{"compound": "monoclinic La2Cu2O5 (lanthanum copper oxide)", "space_group": "C2/m, #12", "method": "hybrid DFT (HSE06)", "density of states within about 0.4 eV of the Fermi energy [states/eV per atom]": 0.163}
{"compound": "tetragonal Al2GeS", "space_group": "I-42d, #122", "method": "DFT (PBEsol)", "bulk modulus B [GPa]": 66}